{"formula": "PbSn3Cs4I12", "sg": "Pm", "xc": "revPBE", "remark": "doubtful: it includes the strain energy of another functional's geometry", "CsPbI3–CsSnI3 mixing energy (Pnma endmembers as reference) [meV atom⁻¹]": 0.104}